Simulation summary

At the r2SCAN+rVV10 level, a neutral Nb vacancy (site 1 of 2) in Nb3CN2 (R32) (48-atom cell, from the pure elements) shows a defect formation energy of 3.7 eV.
At the r2SCAN level, a neutral vacant Ni site (Va_Ni) in tetragonal AuNiV2 (#123) (32-site supercell, all Δμ = 0 relative to the elemental phases) shows a defect formation energy of 1.9 eV.
According to SevenNet-l3i5 (machine-learned potential), a neutral vacant Ca site (Va_Ca) (13-fold site) in rhombohedral Sn2Pd3Ca2 (#160) (28-site supercell, all Δμ = 0 relative to the elemental phases) (remark: doubtful: the cell, or its vacuum, may be too small for this result) has a defect formation energy of 1.5 eV.
At the r2SCAN+D3(BJ) level, a neutral S-on-Mo antisite (S_Mo) in hexagonal MoNbS2Se2 (#187) (24-site supercell, all Δμ = 0 relative to the elemental phases) shows a defect formation energy of 4.8 eV.
At the r2SCAN+SOC level, a neutral vacant Ti site (Va_Ti) (next to 6 Si, 2 Ti and 4 W) in orthorhombic MoTiW2Si4 (#25) (32-site supercell, all Δμ = 0 relative to the elemental phases) shows a defect formation energy of 2.2 eV.
According to r2SCAN, a neutral vacant Mo site (Va_Mo) (next to 5 Se and 1 Te) in a sheet of Mo2ZrSe4Te2 (27-site supercell, all Δμ = 0 relative to the elemental phases) (remark: doubtful: it includes the strain energy of another functional's geometry) has a defect formation energy of 4.4 eV.
At the HSE06 level, a neutral N interstitial in Au3In (Pm-3m) (32-atom cell, Au-rich) (remark: doubtful: it includes the strain energy of another functional's geometry) shows a defect formation energy of 3.5 eV.
At the r2SCAN level, a neutral Ag-on-Y antisite (Ag_Y) (site 2 of 3) in tetragonal Ag4Y3Ca (#123) (32-site supercell, all Δμ = 0 relative to the elemental phases) shows a defect formation energy of 1.0 eV.
At the r2SCAN+SOC level, a neutral vacant Mo site (Va_Mo) (site 5 of 7) in triclinic Mo13W2 (#2) (supercell of 30 atoms, under molybdenum-rich conditions) (remark: doubtful: it includes the strain energy of another functional's geometry) shows a defect formation energy of 3.3 eV.
According to MACE-MPA-0 (machine-learned potential), a neutral Y-on-Zn antisite (Y_Zn) in trigonal Ga2ZnY3 (#164) (36-site supercell, all Δμ = 0 relative to the elemental phases) has a defect formation energy of 1.4 eV.
According to rev-vdW-DF2, a neutral Ag interstitial in AgSn2InTe4 (P2/m) (32-atom cell, from the pure elements) (remark: doubtful: it includes the strain energy of another functional's geometry) has a defect formation energy of 1.3 eV.
At the SevenNet-0 (machine-learned potential) level, a neutral vacant Si site (Va_Si) (site 3 of 3) in tetragonal ZnNi3Ca2Si4 (#115) (30-site supercell, all Δμ = 0 relative to the elemental phases) shows a defect formation energy of 1.2 eV.
According to SevenNet-l3i5 (machine-learned potential), a neutral vacant Sc site (Va_Sc) (11-fold site) in trigonal WSc6Sb2 (#157) (27-site supercell, all Δμ = 0 relative to the elemental phases) has a defect formation energy of 1.7 eV.
According to PET-OMAD-S (machine-learned potential), a neutral As-on-In antisite in In2Ga3As4Sb (I-4m2) (30-atom cell, from the pure elements) has a defect formation energy of 1.2 eV.
At the HSE06 level, a neutral vacant Nb site (Va_Nb) in tetragonal NbSrO3 (#140) (30-site supercell, all Δμ = 0 relative to the elemental phases) (remark: doubtful: it includes the strain energy of another functional's geometry) shows a defect formation energy of 1.4 eV.
At the rev-vdW-DF2 level, a neutral vacant Pt site (Va_Pt) in tetragonal PtIr3 (#123) (supercell of 48 atoms, under iridium-rich conditions) (remark: doubtful: it includes the strain energy of another functional's geometry) shows a defect formation energy of 1.6 eV.
According to r2SCAN, a neutral Se vacancy (site 2 of 5) in TiPt2SSe5 (P3m1) (36-atom cell, from the pure elements) (remark: doubtful: it includes the strain energy of another functional's geometry) has a defect formation energy of 1.8 eV.
At the HSE06 level, a neutral vacant Au site (Va_Au) in hexagonal Sn3Au2 (#194) (supercell of 40 atoms, under tin-rich conditions) (remark: doubtful: it includes the strain energy of another functional's geometry) shows a defect formation energy of 0.5 eV.
At the HSE06 level, a neutral Cu vacancy (5-fold site) in MgLa2Cu3Zn4 (P-4m2) (30-atom cell, from the pure elements) (remark: doubtful: it includes the strain energy of another functional's geometry) shows a defect formation energy of 0.5 eV.
According to r2SCAN, a neutral vacant Ga site (Va_Ga) (site 1 of 4) in rhombohedral AlGa4As4Sb (#160) (30-site supercell, all Δμ = 0 relative to the elemental phases) has a defect formation energy of 3.2 eV.
According to PET-OMAD-S (machine-learned potential), a neutral Sb-on-Ga antisite (Sb_Ga) (site 3 of 6) in orthorhombic Ga6PAs4Sb (#25) (24-site supercell, all Δμ = 0 relative to the elemental phases) has a defect formation energy of 1.9 eV.
At the mBEEF level, a neutral Rh vacancy in La2RhPtP2 (P3m1) (54-atom cell, from the pure elements) (remark: doubtful: it includes the strain energy of another functional's geometry) shows a defect formation energy of 0.9 eV.
According to optB86b-vdW, a neutral vacant Se site (Va_Se) (site 2 of 3) in monoclinic MoW3Se3Te5 (#8) (24-site supercell, all Δμ = 0 relative to the elemental phases) (remark: doubtful: it includes the strain energy of another functional's geometry) has a defect formation energy of 3.3 eV.
According to r2SCAN+D3(BJ), a neutral C-on-N antisite (C_N) (site 1 of 3) in trigonal Nb3ZrCN3 (#156) (32-site supercell, all Δμ = 0 relative to the elemental phases) has a defect formation energy of 1.5 eV.